Computed values

We ran r2SCAN molecular dynamics on a recoiling O atom in indium gallium zinc oxide (Ga/Zn-ordered layered cell with b shortest and c longest, coordinated by 1 Ga and 3 In, 182-atom cell, 0 K, kick direction [-0.93 1 -0.13], 51° off the closest bond direction, missing the O atom 3.3 Å downrange by 0.7 Å) (remark: this method missed its lab check in oxides; may be off, as a trajectory didn't conserve energy well; from the kinematics of one head-on collision with a free atom) and found that its E_min of H ions to transfer Ed (any surviving defect) is 88.3 eV, its E_min of He ions to transfer Ed (any surviving defect) is 30.8 eV, its E_min of B ions to transfer Ed (any surviving defect) is 20.5 eV, its E_min of F ions to transfer Ed (any surviving defect) is 19.8 eV, its E_min of Ar ions to transfer Ed (any surviving defect) is 24.1 eV and its E_min of As ions to transfer Ed (any surviving defect) is 34.0 eV.
When a recoiling Ga atom in gallium monophosphide (F-43m) (144-atom cell, T = 0 K, struck atom bound to 4 P atoms, initial momentum tilted about 3° from [-1-1-1] and 68° from the direction of a bonding partner, P atom 4.0 Å forward along the recoil axis at a lateral offset of 2.1 Å) is calculated with r2SCAN molecular dynamics (remark: not checked against measurements; from the kinematics of one head-on collision with a free atom), the E_min of H ions to transfer Ed (any surviving defect) is 169 eV, the E_min of He ions to transfer Ed (any surviving defect) is 46.4 eV, the E_min of B ions to transfer Ed (any surviving defect) is 20.5 eV, the E_min of F ions to transfer Ed (any surviving defect) is 14.1 eV, the E_min of Ar ions to transfer Ed (any surviving defect) is 10.3 eV and the E_min of As ions to transfer Ed (any surviving defect) is 9.53 eV.
When a recoiling Al atom in AlSb (F-43m) (bonded to 4 Sb, 144-atom cell at 0 K, kicked about 3° off [111], 3° from pointing at a bonded neighbour, on a line that passes 0.1 Å from the Sb atom 2.7 Å ahead) is calculated with r2SCAN molecular dynamics (remark: not checked against measurements; from the kinematics of one head-on collision with a free atom), the E_min of H ions to transfer Ed (any surviving defect) is 90.0 eV, the E_min of He ions to transfer Ed (any surviving defect) is 27.8 eV, the E_min of B ions to transfer Ed (any surviving defect) is 15.3 eV, the E_min of F ions to transfer Ed (any surviving defect) is 12.9 eV, the E_min of Ar ions to transfer Ed (any surviving defect) is 13.0 eV and the E_min of As ions to transfer Ed (any surviving defect) is 16.1 eV.
When a recoiling C atom in SiC (P63mc) (4H polytype, on one of the polytype's inequivalent sites, bonded to 4 Si, 192-atom cell at 0 K, kicked about 3° off [000-1], 3° from pointing at a bonded neighbour, on a line that passes 0.1 Å from the Si atom 1.9 Å ahead) is calculated with r2SCAN molecular dynamics (remark: not checked against measurements; from the kinematics of one head-on collision with a free atom), the E_min of H ions to transfer Ed (any surviving defect) is 325 eV, the E_min of He ions to transfer Ed (any surviving defect) is 124 eV, the E_min of B ions to transfer Ed (any surviving defect) is 93.3 eV, the E_min of F ions to transfer Ed (any surviving defect) is 98.0 eV, the E_min of Ar ions to transfer Ed (any surviving defect) is 131 eV and the E_min of As ions to transfer Ed (any surviving defect) is 195 eV.
We ran r2SCAN molecular dynamics on a recoiling N atom in BN (hexagonal BN structure, bonded to 3 B, 192-atom cell at 0 K, at r2SCAN+rVV10's lattice, kicked about 3° off [10-10], 57° from pointing at a bonded neighbour, on a line that passes 0.1 Å from the B atom 2.9 Å ahead) (remark: not checked against measurements; from the kinematics of one head-on collision with a free atom) and found that its E_min of H ions to transfer Ed (any surviving defect) is 124 eV, its E_min of He ions to transfer Ed (any surviving defect) is 45.0 eV, its E_min of B ions to transfer Ed (any surviving defect) is 31.6 eV, its E_min of F ions to transfer Ed (any surviving defect) is 31.8 eV, its E_min of Ar ions to transfer Ed (any surviving defect) is 40.5 eV and its E_min of As ions to transfer Ed (any surviving defect) is 58.6 eV.